According to LDA, the (11-20) surface of AlCu in R-3m (5.6 Å slab) has a density of states within about 0.2 eV of the Fermi level of 0.408 states/eV per atom.
According to LDA, the (001) surface of RhCo2 in Immm (15.4 Å slab) has a density of states within about 0.2 eV of the Fermi level of 1.703 states/eV per atom, a spin polarisation near the Fermi level of -17.87 % and a largest spin moment on one atom of 1.667 μB.
According to GGA-PBE, ZrPtSe2Te2 in Pm has a density of states within about 0.2 eV of the Fermi level of 0.153 states/eV per atom.
According to GGA-PBE, the (010) surface of MnNiP in Pnma (5.2 Å slab) has a density of states within about 0.2 eV of the Fermi level of 0.740 states/eV per atom, a spin polarisation near the Fermi level of -16.88 % and a largest spin moment on one atom of 2.786 μB.